First-principles data

1. Zn(C$_2$H$_5$)–acac bond cleavage in Zn(C$_2$H$_5$)(acac)*, leaving Zn(C$_2$H$_5$)* and acac*, on Rh(111), acac: acetylacetonate: rev-vdW-DF2 breaking Zn-O bond distance at the TS 2.69 Å, ν‡ (magnitude of the imaginary frequency, fixed slab) 18 cm⁻¹, Bader charge on the adsorbate in the transition state (net) -0.41 e, zero-point energy correction to the forward activation energy 0.01 eV
2. elementary step Zn(C$_2$H$_5$)(hfac)* → hfac* + Zn(C$_2$H$_5$)* over Cu(111), hfac: hexafluoroacetylacetonate: rev-vdW-DF2 breaking Zn-O bond distance at the TS 2.17 Å, ν‡ (magnitude of the imaginary frequency, fixed slab) 22 cm⁻¹, Bader charge on the adsorbate in the transition state (net) -0.44 e, zero-point energy correction to the forward activation energy -0.01 eV